First-principles data

DFT-HSE06 predicts that TiCuAl<sub>2</sub> (P4/mmm) has a D(E) averaged from about 0.2 eV below to about 0.2 eV above E<sub>F</sub> of 0.300 states/eV per atom and a ⟨v<sub>F</sub>⟩ of 6.904 10⁵ m/s.

DFT-r2SCAN gives CdSnAsSb (R3m) (+1.5% uniaxial strain along [0001]) a D(E) averaged from about 0.2 eV below to about 0.2 eV above E<sub>F</sub> of 0.041 states/eV per atom, an energy relative to the unstrained structure of 1.458 meV/atom and an applied uniaxial stress (σ > 0 for tension) of 0.969 GPa.